Calculated properties

crystal & space group & functional & result \\
\hline
monoclinic LaAgSnTe$_3$ & P2$_1$/m, No. 11 & r2SCAN+rVV10 & elastic constant (C46) -2.1 GPa \\
cubic Ir$_3$Si$_7$ & Im$\bar{3}$m, No. 229 & r2SCAN & electron density of states mass 0.50 m_e; effective density of conduction states at 300 K 8.8e+18 per cm³; distance to the next conduction band 0.57 eV; hole mass 0.35 m_e; hole density of states mass 1.8 m_e; effective density of valence states at 300 K 6.1e+19 per cm³ \\
orthorhombic Cr$_5$Ga & Cmmm, No. 65 & r2SCAN & largest spin moment within a sphere 2.68 μB \\
HfTe3 & P21/m & r2SCAN+rVV10 & elastic constant (C44) 19.3 GPa; elastic constant (C55) 8.0 GPa; elastic constant (C66) 13.9 GPa; elastic constant (C15) -2.4 GPa; elastic constant (C25) 0.1 GPa; elastic constant (C35) 0.3 GPa \\
tetragonal Y$_2$CoAl$_8$ & P4/mmm, No. 123 & r2SCAN & reflectance (450 nm) 55 %; reflectance (550 nm) 56 %; reflectance (633 nm) 55 %; reflectance (650 nm) 54 % \\
orthorhombic Fr$_2$CuCrS$_4$ & Fddd, No. 70 & r2SCAN+rVV10 & calculated band gap 0.00 eV \\
monoclinic BaIrO$_3$ & C2/c, No. 15 & r2SCAN & mean Bader basin volume (Ba) 21.4 Å³; mean Bader basin volume (Ir) 12.2 Å³; mean Bader basin volume (O) 11.6 Å³ \\
triclinic Cu$_3$Fe$_4$(PO$_4$)$_6$ & P$\bar{1}$, No. 2 & r2SCAN+U & bulk over shear modulus 2.15; longitudinal sound speed 6.94 km/s; transverse sound speed 3.72 km/s; mean sound speed 4.16 km/s; Debye temperature 556 K; minimum lattice thermal conductivity 1.6 W/(m K) \\
Co3FeN4 & I-42m & r2SCAN & absorption of a small sphere in water (400 to 700 nm) 14 μm²/μm³; absorption of a small sphere in water (700 to 1350 nm) 3.3 μm²/μm³ \\
Ca3NpO6 & R-3 & r2SCAN+U & mean Bader basin volume (Ca) 12.3 Å³; mean Bader basin volume (Np) 14.1 Å³; mean Bader basin volume (O) 16.6 Å³ \\
tetragonal NbCo$_2$Zn & P4/mmm, No. 123 & r2SCAN & permittivity at 633 nm (ε1) 6.2; permittivity at 633 nm (ε2) 23 \\
monoclinic NiPt$_3$B$_2$ & C2/m, No. 12 & r2SCAN & reflectance (450 nm) 47 %; reflectance (550 nm) 50 %; reflectance (633 nm) 57 %; reflectance (650 nm) 58 % \\